Computed values

| compound | case | functional | nearest-neighbour distance d_NN of Y (neighbour: As), charge 0 [Å] | Y dopant offset from the lattice site at q = 0 [Å] |
|---|---|---|---|---|
| ZB indium arsenide | Y-on-In substitution | r2SCAN+rVV10 | 2.74 | 0.16 |